DFT results

a 4-atom Re cluster on hydroxylated α-Al2O3(0001), with 15.3 bridging OH per nm² (lowest flat-lying form) was studied in r²SCAN+rVV10 (remark: the flat form isn't level), where its r_min(Re-Re) within the cluster equals 2.26 Å, its minimum distance to surface O atoms equals 2.23 Å, its Bader charge transfer from the cluster to the support (positive when the cluster loses electrons) equals 0.11 e, its ms of the cluster (Hirshfeld, net) equals 2.0 Bohr magnetons and its cluster adhesion energy referenced to the unrelaxed gas-phase cluster in its supported shape (positive means bound) equals 2.89 eV.
Within r²SCAN+rVV10, a 4-atom Re cluster on bare ZrN(100) (lowest flat-lying form) is found to have a r_min(Re-Re) within the cluster of 2.40 Å, a minimum distance to surface N atoms of 2.04 Å, a Bader charge transfer from the cluster to the support (positive when the cluster loses electrons) of -0.94 e, a ms of the cluster (Hirshfeld, net) of 0.0 Bohr magnetons and a cluster adhesion energy referenced to the unrelaxed gas-phase cluster in its supported shape (positive means bound) of 11.88 eV.
Within PBEsol, rhenium cluster containing 3 atoms, supported on rhodium(111) (lowest-energy 3D or upright configuration) is found to have a r_min(Re-Re) within the cluster of 2.29 Å, a minimum distance to surface Rh atoms of 2.38 Å, a Bader charge transfer from the cluster to the support (positive when the cluster loses electrons) of 0.70 e, a ms of the cluster (Hirshfeld, net) of 0.2 Bohr magnetons and a cluster adhesion energy referenced to the unrelaxed gas-phase cluster in its supported shape (positive means bound) of 9.99 eV.
Within r²SCAN+rVV10, a 5-atom Re cluster on Ta(110) (lowest flat-lying form) is found to have a r_min(Re-Re) within the cluster of 2.53 Å, a minimum distance to surface Ta atoms of 2.44 Å, a Bader charge transfer from the cluster to the support (positive when the cluster loses electrons) of -3.23 e, a ms of the cluster (Hirshfeld, net) of 0.0 Bohr magnetons and a cluster adhesion energy referenced to the unrelaxed gas-phase cluster in its supported shape (positive means bound) of 24.38 eV.
an adsorbed rhenium cluster of 6 atoms on clean monoclinic HfO2(-111) (lowest-energy 3D or upright configuration) was studied in r²SCAN+rVV10, where its r_min(Re-Re) within the cluster equals 2.39 Å, its minimum distance to surface O atoms equals 2.10 Å, its Bader charge transfer from the cluster to the support (positive when the cluster loses electrons) equals 0.42 e, its ms of the cluster (Hirshfeld, net) equals 2.1 Bohr magnetons and its cluster adhesion energy referenced to the unrelaxed gas-phase cluster in its supported shape (positive means bound) equals 7.91 eV.
Within PBEsol, a 6-atom Re cluster on Ti(0001) (lowest heaped or upright form) (remark: the program warned about an electronic state; the slab's magnetism may be an artefact) is found to have a r_min(Re-Re) within the cluster of 2.46 Å, a minimum distance to surface Ti atoms of 2.36 Å, a ms of the cluster (Hirshfeld, net) of 0.0 Bohr magnetons and a cluster adhesion energy referenced to the unrelaxed gas-phase cluster in its supported shape (positive means bound) of 25.33 eV.